Calculated properties

We ran r2SCAN molecular dynamics on the recoil ejection of GaCl from the surface of rearranged form of bare β-Ga2O3(010), then modified (O replaced by 2 Cl: 0.7 per nm²) (GaCl (bridging ligands included) given a 10.31 eV kick normal to and out of the surface, 3 Ga-O and 1 Cl-Ga bonds to the surface, Ga lying 0.93 Å below the top atom, 1.37 nm² lateral cell, 0 K, one MD run, desorbing fragment = kicked atoms with retained ligands, minus any fragments that broke loose) and found that its maximum decelerating force on the outgoing fragment is 5.13 eV/Å and its rise of the leaving fragment at the point of greatest force pulling it back is 0.89 Å.

When an O atom (bonded to 1 In and 2 Ga; 3.42 Å from the defect) at interstitial H (charge +1; as a hydroxyl; nearest metals Ga at 2.3 Å, Ga at 2.4 Å, Ga at 2.7 Å, Ga at 2.8 Å and In at 2.9 Å) in a-InGaO (In:Ga = 1:1) is calculated with HSE06 on r2SCAN geometries (remark: such values missed their lab check; a learned potential made the glass), the nuclear quadrupole coupling constant C_Q of ¹⁷O is 4.87 MHz.

When N2O/Ru(0001) with 2.5 acac nm⁻² preadsorbed (1.59 nm² cell, acac: acetylacetonate) is calculated with rev-vdW-DF2, the adsorbate net charge from Bader charge analysis is -1.33 e, the work function change upon adsorption, ΔΦ is -0.12 eV and the highest harmonic wavenumber of the adsorbate is 935 cm⁻¹.

When In on Hf's site in HfO2 (Pca21) (charge -2, spin 1/2, about C1 symmetry, nucleus: O with 3 Hf at 2.08 to 2.17 Å, 2.53 Å from the atom with the most spin) is calculated with DD-PBE0 on HSE06 geometries (remark: this charge is never the stable one; the electron may be partly the host's own; the sign means little, as η is near 1), the quadrupolar coupling constant χ of oxygen-17 is -1.31 MHz.

When Si–O bond cleavage in SiF3-OHf(OH)3 (hafnium silicate cluster model) by HF with H3O⁺ in aqueous solution (associative reaction path, 1 M etchant as a preformed complex, 3 added explicit waters) is calculated with ωB97M-V/SMD//B3LYP-D4 (remark: this method missed its lab check; the metal has fewer neighbors than in many solids, so may react far more easily than its film; the metal may hold too few waters; forms with a further bridge, which can be much lower, were left out), the electronic part (gas phase) of the Gibbs activation barrier at 25 °C is -15.3 kJ mol⁻¹, the solvation contribution to the Gibbs free energy of activation (implicit solvent, 25 °C) is 56.8 kJ mol⁻¹, the ΔZPE‡ at 25 °C is -9.9 kJ mol⁻¹, the thermal contribution to the activation enthalpy (excluding zero-point energy) at 25 °C is -2.9 kJ mol⁻¹ and the entropy correction (-TΔS) to the Gibbs activation energy at 25 °C is 8.4 kJ mol⁻¹.

We ran RPBE//rev-vdW-DF2 on the reaction SiCl2I* → SiClI* + Cl* on Ni/Si-terminated NiSi(010) (axes b < a < c) and found that its transition-state energy relative to the adsorbed reactant is 0.30 eV.

When the reaction Si-O + H2 → Si-H + H-O of one molecule with one Si-O bond in densified non-crystalline SiO2 (for one 1.65 Å Si–O bond chosen for its low-energy transition state, attacked Si coordinated by 4 O, leaving O by 2 Si, Si–O–Si angle 123°) is calculated with transition-state theory on r2SCAN+rVV10 (remark: not checked against measurements; the glass is a bond-switching model; may be several orders of magnitude too high; no tunnelling or back reaction), the log10 rate coefficient (s⁻¹, molecule already at the bond, 25 °C) is -17.0 and the log10(r/s⁻¹) for the per-bond rate r at 25 °C and an equilibrium gas pressure of 1 bar is -23.2.

When the etch step (*Ge)2(*GeH)GeH + N2O(g) → (*Ge)2GeH-O-*GeH + N2(g) (N2O inserting O into the Ge-Ge dimer bond) on dimerized Ge(100)-(2×1) with one terminal Ge-H bond per dimer atom (simulation cell of 1.28 nm²) is calculated with transition-state theory on HSE06-D3(BJ)//r2SCAN+rVV10 with a ωB97M-V cluster correction (remark: r2SCAN+rVV10 missed its lab check on barriers; a lower path may exist), the log10 reaction rate (s⁻¹ per free site, from gas, 1 Torr, 25 °C) is -29.4, the log10 reaction rate (s⁻¹ per free site, from gas, 1 Torr, 250 °C) is -15.5, the log10 reaction rate (s⁻¹ per free site, from gas, 1 Torr, 600 °C) is -8.0, the base-10 logarithm of the first-order rate constant in s⁻¹ for reaction of the adsorbed reactant at 25 °C is -22.2 and the base-10 logarithm of the first-order rate constant in s⁻¹ for reaction of the adsorbed reactant at 250 °C is -7.7.

We ran LDA on La,Ta-codoped polar orthorhombic Hf0.5Zr0.5O2 (Pca2₁) with 6.25% La and 6.25% Ta on the cation sites (epitaxially strained to the (001) plane of the polar phase at +2% biaxial strain, in its own lowest-energy orientation, single Hf14Zr14La2Ta2O64 SQS) (remark: not checked against measurements) and found that its calculated electronic band gap (counting any defect levels) is 3.60 eV.

We ran r2SCAN on an O atom (bonded to 3 Ga; 3.76 Å from the defect) at interstitial H (charge +1; as a hydroxyl; nearest metals Ga at 2.4 Å, Ga at 2.4 Å, Ga at 2.8 Å, Zn at 2.9 Å and Ga at 3.0 Å) in amorphous Ga-Zn oxide (Ga:Zn = 5:1) (remark: not checked against measurements; a learned potential made the glass; without the cell's charged background, about 0.2 eV higher per unit of positive charge; with the core hole its sign may differ) and found that its O 1s BE shift (initial state only) vs. mean O BE of the defect-free film is -0.29 eV and its initial-state O 1s core-level binding energy shift relative to the same atom in the defect-free structure is 0.00 eV.

When the gas-phase oxidative-addition pathway from MoI4 + Si2H6 to Mo(SiH3)2I4 is calculated with ωB97X-D3(BJ) (remark: a species has a lower, rearranged form), the Si–Si distance of the broken bond in the product is 2.92 Å, the bond order (Mayer) of the cleaved silicon–silicon bond in the reaction product is 0.10, the newly formed Mo–Si bond distance in the product is 2.56 Å, the BO_Mayer(Mo–Si) of the new bond in the product is 0.80 and the Hirshfeld charge on Mo in the product is 0.32 e.

When the band of the N-H stretch of weakly hydrogen-bonded NH bonded to two Si (one mode per cell) at the reacting site after the step N-HfCl3* + N2H4 → N-HfCl2(NHNH2)* + HCl (earlier: HfCl4 binds at N-H and loses Cl as HCl) on β-Si3N4(0001) with NH2 and NH coverages of 6.0 and 6.0 nm⁻² (in-plane cell area of 1.5 nm²) is calculated with rev-vdW-DF2 (remark: such values missed their lab check in r2SCAN+rVV10; the product may have lower forms), the harmonic frequency is 3322 cm⁻¹.

When a Li–In defect pair (Li_Zn–In_Zn) in cubic zinc monoselenide (charge 0, atom: Se with 2 Zn at 2.45 Å, 1 Li at 2.49 Å and 1 In at 2.55 Å, 2.5 Å from the defect) is calculated with HSE06 ΔSCF on r2SCAN geometries (remark: such values missed their lab check, which had only other elements), the Se 3d core-level shift relative to the perfect crystal is -0.01 eV.

When an In atom (bonded to 6 O; 3.95 Å from the defect) at an O vacancy with one H 2.4 Å away (charge -1; as H on metal; the missing O was bonded to 2 In and 2 Zn; the metals nearest to the vacant site are In at 1.8 Å, Zn at 2.2 Å, In at 2.4 Å, Zn at 2.4 Å and Zn at 3.5 Å) in a-InZnO (In:Zn = 1:2) is calculated with r2SCAN (remark: such values missed their lab check, which had only other elements; a learned potential made the glass; it may ionize in a larger cell; metals trap two of the electrons, and in HSE06 such forms are almost never as stable as charge +1), the ¹¹⁵In quadrupolar coupling constant C_Q is 191 MHz and the asymmetry parameter of the nuclear quadrupole interaction is 0.69.

When a Ga atom (neighbours O at 1.82, 1.83, 1.83 and 1.86 Å; nearest metal Ga at 3.00 Å; 4.67 Å from the defect) at an O vacancy holding one H (charge 0; as H on metal; the missing O was bonded to 3 Ga; nearest metals Ga at 1.9 Å, Ga at 2.0 Å, Ga at 2.4 Å, Zn at 2.9 Å and Zn at 3.4 Å) in a-GaZnO (Ga:Zn = 1:1) is calculated with HSE06 on r2SCAN geometries (remark: not checked against measurements; a learned potential made the glass; it may ionize in a larger cell; this method's Ga and In couplings were 30 to 70% too small in two measured radicals; the isotropic part lacks core polarization; this form is never the stable one in HSE06), the isotropic hyperfine parameter for ⁶⁹Ga is 93.0 MHz, the principal value of A(⁶⁹Ga) with the smallest magnitude is 90.0 MHz, the ⁶⁹Ga hyperfine principal value (intermediate in magnitude) is 91.0 MHz and the largest-magnitude principal value of the ⁶⁹Ga hyperfine tensor is 98.0 MHz.

We ran LAK on r2SCAN geometries on GaP (F-43m) with S on 3.12% of the P sites (7.7×10²⁰ cm⁻³) (periodic array of neutral dopants, at the undoped r2SCAN lattice, no spin-orbit coupling) (remark: not checked against measurements) and found that its shift of the lowest split CBM level upon doping is -0.061 eV, its spectral weight of the lowest level of the split conduction band edge is 87 %, its shift of the second-lowest split CBM level upon doping is 0.246 eV and its spectral weight of the second-lowest level of the split conduction band edge is 8 %.

When a Si dangling bond (backed by three O) near the interface of SiO2 on Si(110) (4.3 Å into the amorphous SiO2 from interface 2, total charge 0, reaction: Si-H + HCl → Si-Cl + H2) is calculated with r2SCAN+rVV10 (remark: one path at one site in one model; the reactants have a lower arrangement; not checked against measurements), the EIS − [E(neutral passivated site) + E(HCl, gas)] is 0.68 eV.

We ran r2SCAN ΔSCF on r2SCAN+rVV10 geometries on a surface As atom (bonded to Ga, and to N of the adsorbate; 0.1 Å above the adsorbate-free surface's top heavy atom) beside reacted NF3 (split into FN (on As and Ga) and 2 × F (on Ga)) on pristine GaAs (110) facet (adsorbate coverage of 0.74 per nm²) (remark: its lab check passed, but had no case like this; other products may be lower; less sure, as electrons probably drifted into a level that the hole pulls down) and found that its As 3d5/2 binding energy shift relative to the substrate peak is 0.77 eV and its final-state relaxation term in BE(As 3d5/2) − BE(substrate As 3d5/2) is -0.24 eV.

When a random distribution of Ge on the Cu sublattice of cubic copper (Fm-3m) (N_defects/N_sites = 5.8/100, static ions, directional average) is calculated with LDA + Kubo-Greenwood on PBEsol geometries, the residual (zero-temperature) resistivity is 14.3 μΩ cm and the specific residual resistivity of the defects ρ0/c is 2.5 μΩ cm per % of sites.

We ran HSE06 on r2SCAN geometries on a Ga atom (bonded to 4 O; 3.96 Å from the defect) at an O vacancy with two H 3.4 and 5.8 Å away (charge +2; as one H on metal and a hydroxyl; the missing O was bonded to 2 Ga and 1 Zn; the metals nearest to the vacant site are Ga at 1.7 Å, Ga at 2.0 Å, Zn at 2.2 Å, Ga at 3.3 Å and Zn at 3.4 Å) in a-GaZnO (Ga:Zn = 2:1) (remark: such values missed their lab check; a learned potential made the glass; includes a lasting rearrangement of the glass) and found that its ⁷¹Ga quadrupole coupling C_Q (eQV_zz/h) is -22.1 MHz.

When Ge on Zr's site next to La on Zr's site in monoclinic ZrO2 (P21/c) (charge 0, spin 1/2, about C1 symmetry, nucleus: Zr with 7 O at 2.02 to 2.37 Å, 2.13 Å from the atom with the most spin) is calculated with r2SCAN on HSE06 geometries (remark: a lower, rearranged state exists; the isotropic part is numerically unsure by about 3 MHz; the isotropic part lacks core polarization; in a test radical the isotropic part was over 25% off the all-electron value), the ⁹¹Zr isotropic hyperfine coupling constant is 11.5 MHz.

When a Ru interstitial in sapphire (aluminum(III) oxide) (charge +1, spin 1/2, about Ci symmetry, nucleus: O with 4 Al at 1.89 to 2.13 Å and 1 Ru at 2.08 Å, 2.08 Å from the atom with the most spin, mean of 4 alike) is calculated with DD-PBE0 on HSE06 geometries, the isotropic ¹⁷O HFCC is -5.56 MHz, the uniaxial hyperfine constant b of the oxygen-17 nucleus (A∥ = a + 2b) is -1.56 MHz and the Voronoi spin population of the atom is 0.004 electrons.

We ran r2SCAN on an O atom (bonded to 3 In and 1 Zn; to 2 In and 2 Zn without the defect; 1.94 Å from the defect) at an O vacancy (charge +2; the missing O was bonded to 3 In and 1 Zn; nearest metals In at 2.0 Å, Zn at 2.4 Å, In at 2.5 Å, In at 2.6 Å and Zn at 3.2 Å) in a-InZnO (In:Zn = 2:1) (remark: not checked against measurements; a learned potential made the glass; without the cell's charged background, about 0.2 eV higher per unit of positive charge; with the core hole its sign may differ) and found that its O 1s BE shift (initial state only) vs. mean O BE of the defect-free film is 0.10 eV and its initial-state O 1s core-level binding energy shift relative to the same atom in the defect-free structure is 0.19 eV.

We ran RPBE//rev-vdW-DF2 on the reaction N2O* → NO* + N* on Rh(111) precovered with 1.3 hfac per nm² (1.57 nm² cell, hfac: hexafluoroacetylacetonate) (remark: the clean surface's cell may differ in width) and found that its ETS(covered) − ETS(clean), both relative to the gas phase is 0.19 eV.

We ran r2SCAN on cleavage fracture on (110) planes in cubic scandium(III) nitride (Fm-3m) (separated between two adjacent mixed Sc–N layers, originally 1.59 Å apart) and found that its rigid decohesion energy at an opening of 0.15 Å is 0.170 J/m2, its rigid decohesion energy at an opening of 0.3 Å is 0.594 J/m2, its rigid decohesion energy at an opening of 0.45 Å is 1.158 J/m2, its rigid decohesion energy at an opening of 0.6 Å is 1.781 J/m2, its rigid decohesion energy at an opening of 0.8 Å is 2.605 J/m2 and its rigid decohesion energy at an opening of 1.05 Å is 3.536 J/m2.

When the gas-phase protolysis PtH(CH3)(cod) + H2 → PtH2(cod) + CH4 (cod: 1,5-cyclooctadiene) is calculated with transition-state theory with Eckart tunneling on ωB97M-V//ωB97X-D3(BJ) (remark: this method missed its lab check on rates), the common logarithm of the high-pressure limiting rate coefficient in cm³ molecule⁻¹ s⁻¹ at 100 °C is -26.5, the common logarithm of the high-pressure limiting rate coefficient in cm³ molecule⁻¹ s⁻¹ at 200 °C is -23.6, the common logarithm of the high-pressure limiting rate coefficient in cm³ molecule⁻¹ s⁻¹ at 300 °C is -21.6 and the common logarithm of the high-pressure limiting rate coefficient in cm³ molecule⁻¹ s⁻¹ at 400 °C is -20.3.

When AlH(CH3)2* → AlH(CH3)* + CH3* on Cl-precovered, Al-terminated Al3Ti(110) (10.0 Cl/nm²) (in-plane cell area 1.4 nm²) is calculated with harmonic transition-state theory on optB88-vdW//rev-vdW-DF2 (remark: the same calculation in rev-vdW-DF2 missed its lab check on clean surfaces' barriers; the surface itself rearranges; the layer rearranges into a lower form than its reference; an adsorbed state may be short-lived; the layer has a lower arrangement that the search missed; may include a further rebuilding of the surface; only an estimate, as no saddle converged), the log10 of the reverse reaction rate per site in s⁻¹ at unit coverages and 300 °C is 10.4.

When a Fe–Zn defect pair (Fe_i–Zn_Si) in c-elemental silicon (most favourable atomic arrangement for each defect charge) is calculated with DD-r2SCAN, the P_min (q = 0), lowest principal value of the elastic dipole tensor Pij (P > 0 for expansion) is 2.0 eV, the P2 (q = 0), elastic dipole tensor eigenvalue with P1 ≤ P2 ≤ P3 (positive for expansion) is 3.5 eV and the P1 in the 0 charge state (elastic dipole principal values ordered P1 ≥ P2 ≥ P3, positive for dilatation of the crystal) is 6.3 eV.

When the ligand transfer F* + HBr → Br* + HF, which hands Br to the added Zr atom (originally bonded to 6 F) on (100) surface of β-ZrF4 with one ZrF4 unit added (surface area of 1.54 nm² per cell) is calculated with ωB97M-V//r2SCAN+rVV10 (remark: r2SCAN+rVV10 missed its lab check on barriers; a more strongly bound state lies off this path), the effective barrier including desorption, defined as the largest rise from any state to a later state is 0.71 eV.

When the gas-phase oxidative addition Rh(Me-amd)(CO)2 + HBr → RhH(Me-amd)Br(CO)2 (Me-amd: N,N'-dimethylacetamidinate) is calculated with ωB97X-D3(BJ), the ΔS‡(298 K, 1 bar) relative to separated reactants on the singlet surface is -151.9 J/(mol K) and the zero-point energy correction to the activation enthalpy from separated reactants (singlet pathway) is 2.7 kJ mol⁻¹.

When Pd interstitial migration in tetragonal rutile tin(IV) oxide (path: the lowest for long-range travel along one line, charge +2) is calculated with PBEsol (remark: not checked against measurements), the ΔP_min, lowest principal value of the transition-state elastic dipole tensor less the orientational average of the ground-state one (P > 0 for expansion) is -2.7 eV, the middle eigenvalue of ΔP = P_saddle − ⟨P_ground state⟩, with ⟨ ⟩ the average over orientations (positive for lattice expansion) is 0.0 eV and the largest eigenvalue of ΔPij = Pij(saddle) − ⟨Pij(ground state)⟩ averaged over orientations (positive for lattice expansion) is 0.0 eV.

When an O atom (bonded to 1 In and 2 Ga; 2.76 Å from the defect) at interstitial H (charge +1; as a hydroxyl; nearest metals Ga at 2.5 Å, In at 2.6 Å, Ga at 2.6 Å, In at 2.7 Å and In at 2.8 Å) in amorphous In-Ga-Zn-O (In:Ga:Zn = 3:2:1) is calculated with r2SCAN (remark: not checked against measurements; a learned potential made the glass; without the cell's charged background, about 0.2 eV higher per unit of positive charge; with the core hole its sign may differ), the O 1s BE shift (initial state only) vs. mean O BE of the defect-free film is -0.87 eV and the initial-state O 1s core-level binding energy shift relative to the same atom in the defect-free structure is -0.28 eV.